Calculations on LiLu2NO2 (P-3m1) with r²SCAN yield a magnetic moment per atom of 0.00 Bohr magnetons per atom.